| Compound | Symmetry | Method | Bulk modulus [GPa] | experimental value |
|---|---|---|---|---|
| Li4Ba2AsP3 | Amm2 | PET-OMAD-S (machine-learned potential) | 43 | - |
| W2S3Te | P2/m | PET-OMat-S+D3(BJ) (machine-learned potential) | 59 | - |
| PbI2 | Cmc21 | rVV10 | 16 | PbI2 (P-3m1): bulk modulus 15.3 GPa |
| BaCa3O4 | Pm-3m | r2SCAN meta-GGA | 99 | - |
| LaRh6In5 | Cmmm | GGA-PBEsol | 154 | - |
| NiAu4 | I4/m | EAM (force field) | 167 | - |
| Ag2AlGaTe4 | I-4 | PET-OMat-S (machine-learned potential) | 41 | - |
| CrCo5 | C2/m | MACE-MPA-0 (machine-learned potential) | 211 | - |
| Zn2SiGeP4 | I-4 | r2SCAN meta-GGA | 89 | - |
| BaPdP | I41md | GGA-PBEsol | 77 | - |
| Hg2Zn3Se3STe | Pm | Stillinger-Weber (force field) | 70 | - |
| NbV7W6 | Pm | PET-MAD-S 1.6 (machine-learned potential) | 190 | - |
| CaPd2Sn | Pmmn | PET-MAD-S 1.6 (machine-learned potential) | 46 | - |
| Co2PtCu4 | P1 | MACE-MPA-0 (machine-learned potential) | 158 | - |
| K5HBr4 | I4/mmm | PET-OMat-S+D3(BJ) (machine-learned potential) | 14 | - |
| La4Y4Bi3Sb | I4mm | r2SCAN meta-GGA | 56 | - |